Computed values

an SnS-type monolayer of SiS, in a form with the polar displacement turned along the zigzag axis, on the polar form's lattice by LDA (remark: not checked against measurements; the gap closes away from the polar form, so it's sensitive to the k-mesh; the gap closes, so it's sensitive to the k-mesh) => energy relative to the polar form 852.22 meV per 4-atom cell
SnS-type Janus monolayer Sn2STe having Sn–S atoms on the top face and Sn–Te atoms on the bottom face, with the polar displacement turned along the zigzag axis, on the polar form's lattice by LDA (remark: not checked against measurements; the gap closes away from the polar form, so it's sensitive to the k-mesh) => energy relative to the polar form 53.26 meV per 4-atom cell